Task: estimate the EAM (force field) result for the (100) face of Zr2Co2Al in Immm (film 8.0 angstroms in thickness).
Answer: surface energy per unit area 1.58 J/m²

Task: estimate the PBEsol result for the (100) surface of Ag4Al in I4/m (9.5 Å film).
Answer: surface energy per unit area 1.30 J/m²

Task: estimate the HSE06 result for the (010) surface of Sr2CaAu in Pnma (20.6 Å film) (remark: doubtful: it includes the strain energy of another functional's geometry).
Answer: surface energy per unit area 0.42 J/m²

Task: estimate the HSE06 result for the (110) surface of HfMoO4 in I41/amd (7.0 Å film) (remark: doubtful: two programs disagree under PBEsol).
Answer: surface energy per unit area 1.43 J/m²

Q: What does HSE06 give for the (11-20) face of SrPtGa in P-6m2 (film 6.5 angstroms in thickness) (remark: doubtful: it includes the strain energy of another functional's geometry)?
A: The surface energy per unit area is 0.90 J/m².

Q: What does r2SCAN+D4 give for the (0001) face of 9R Li (film 22.3 angstroms in thickness) (remark: doubtful: it includes the strain energy of another functional's geometry)?
A: The surface energy per unit area is 0.55 J/m².

Task: estimate the HSE06 result for the (100) face of LaPtPdAl2 in P4/nmm (film 8.7 angstroms in thickness) (remark: doubtful: it includes the strain energy of another functional's geometry).
Answer: surface energy per unit area 1.28 J/m²

Task: estimate the PBEsol result for the (10-10) face of Zr3Ir2AuAl3 in P-62m (film 12.6 angstroms in thickness).
Answer: surface energy per unit area 2.27 J/m²

Task: estimate the HSE06 result for the (101) face of Y5CuGa4 in P4/mmm (film 6.8 angstroms in thickness) (remark: doubtful: it includes the strain energy of another functional's geometry).
Answer: surface energy per unit area 1.29 J/m²

Q: What does PBEsol give for the (11-20) face of BaMgZn2Ga2 in P-3m1 (film 6.6 angstroms in thickness)?
A: The surface energy per unit area is 0.82 J/m².

Q: What does r2SCAN+SOC give for the (010) face of HfZr2N in Immm (film 8.8 angstroms in thickness)?
A: The surface energy per unit area is 1.82 J/m².

Task: estimate the r2SCAN+SOC result for the (100) face of HfTiZnGa in I-4m2 (film 6.2 angstroms in thickness).
Answer: surface energy per unit area 1.77 J/m²

Q: What does HSE06 give for the (11-20) face of BaCu2Se2 in P-3m1 (film 8.3 angstroms in thickness)?
A: The surface energy per unit area is 0.28 J/m².

Task: estimate the HISS result for the (10-10) face of InBiO2 in P63/mmc (film 14.5 angstroms in thickness) (remark: doubtful: it includes the strain energy of another functional's geometry).
Answer: surface energy per unit area 0.65 J/m²

Q: What does r2SCAN give for the (001) face of Mg4YAg in Pmma (film 22.9 angstroms in thickness)?
A: The surface energy per unit area is 1.01 J/m².

Task: estimate the PBEsol result for the (101) face of CeRuAsO in P4/nmm (film 10.8 angstroms in thickness).
Answer: surface energy per unit area 1.65 J/m²

Q: What does PBEsol give for the (11-20) face of MnFe3Co3 in R3m (film 4.9 angstroms in thickness) (remark: doubtful)?
A: The surface energy per unit area is 3.00 J/m².

Q: What does vdW-DF2 give for the (11-20) surface of TaV3Ga2C2 in P3m1 (7.4 Å film) (remark: doubtful: it includes the strain energy of another functional's geometry)?
A: The surface energy per unit area is 2.12 J/m².

Task: estimate the LDA result for the (110) face of Ru4FeGa5 in P4/mmm (film 8.4 angstroms in thickness) (remark: doubtful: it includes the strain energy of another functional's geometry).
Answer: surface energy per unit area 2.05 J/m²

Q: What does HSE06 give for the (110) surface of Rh4Cu in I4/m (8.4 Å film) (remark: doubtful: it includes the strain energy of another functional's geometry)?
A: The surface energy per unit area is 2.61 J/m².

Task: estimate the PBEsol result for the (11-20) surface of CaLaRh4In2 in P-6m2 (4.5 Å film).
Answer: surface energy per unit area 1.19 J/m²

Q: What does SevenNet-0 (machine-learned potential) give for the (010) face of Zr2CoGe2 in C2/m (film 7.9 angstroms in thickness)?
A: The surface energy per unit area is 1.70 J/m².

Q: What does HSE06 give for the (11-20) surface of K2CuCoH6 in P-3m1 (8.3 Å film)?
A: The surface energy per unit area is 0.38 J/m².

Q: What does PET-MAD-S 1.6 (machine-learned potential) give for the (100) face of ordered In2S1.5Se1.5 in C2 (film 4.9 angstroms in thickness)?
A: The surface energy per unit area is 0.38 J/m².